When the etch step (*O)3SiH + HF(g) + HF(g) → (*O)2SiHF + *OH + HF(g) (HF breaking the Si-O back bond, with a second HF as the proton's relay) on α-cristobalite SiO2(101) with 4.9 Si-H per nm² (1.63 nm² cell) is calculated with r2SCAN+rVV10, the newly formed Si–F bond distance in the product state is 1.59 angstrom and the newly formed O–H bond distance in the product state is 0.96 angstrom.